formula	symmetry	theory	remark	highest optical phonon frequency at Γ [cm⁻¹]
Zr2Co2Al	Immm	SevenNet-l3i5 (machine-learned potential)	without LO-TO splitting	309